Simulation summary

DFT (PBEsol) run on Zr2ScKO6 (P4/mmm, No. 123) finished: calculated band gap = 1.70 eV
DFT-LDA run on ZrS2 (P42/nmc) finished: calculated band gap = 0.66 eV; vs experimental value: ZrS2 (1T, P-3m1): band gap 1.68 eV